PET-MAD-S 1.6 (machine-learned potential) gives Au2Mo3 [I4/mmm, tetragonal] a bulk modulus of 175 GPa.
DFT (PBEsol) predicts that Sn6AuPd3 [R-3m, rhombohedral] has a bulk modulus of 96 GPa.
r2SCAN+rVV10 predicts that SnBr2 [P-3m1] (on the lattice of GeBr2) has a bulk modulus of 38 GPa.
PBE0 gives SrO6Br2 [C2/c] a bulk modulus of 29 GPa.
DFT (PBEsol) gives Ag3Cd2PO6 [C2/m] a bulk modulus of 128 GPa.
MACE-MPA-0 (machine-learned potential) predicts that Ag2Au5Zr [I4/mmm, tetragonal] has a bulk modulus of 109 GPa.
DFT (r2SCAN) predicts that In2Cu2PtCoZr2 [P-4m2, tetragonal] (lattice parameters set to Zr2CoPtCu2Al2 values) has a bulk modulus of 220 GPa.
rVV10 predicts that BSeS [P-1, triclinic] has a bulk modulus of 17 GPa.
MACE-MPA-0 (machine-learned potential) gives VWMn4 [P-3m1] (on the lattice of NbWMn4) a bulk modulus of 158 GPa.
DFT (r2SCAN) predicts that Co3RhN [Pm-3m, cubic] has a bulk modulus of 244 GPa.
DFT (r2SCAN) gives AlCuAg2Sc4 [R-3m, rhombohedral] a bulk modulus of 89 GPa.
DFT (PBEsol) gives Ti4CoNi3 [P-1] (P-1 order with 50% unlike pairs) a bulk modulus of 162 GPa.
DFT (r2SCAN) gives PdCsO6Br [P312, trigonal] (lattice parameters set to CsPdO6I values) a bulk modulus of 43 GPa.
HISS predicts that Sr2AsI [R-3m] has a bulk modulus of 29 GPa.
DFT (r2SCAN) predicts that Mo2Ru [P-3m1] has a bulk modulus of 280 GPa.
SevenNet-l3i5 (machine-learned potential) predicts that RuCoNiAl3 [P-3m1] (P-3m1 order with 100% unlike pairs) has a bulk modulus of 181 GPa.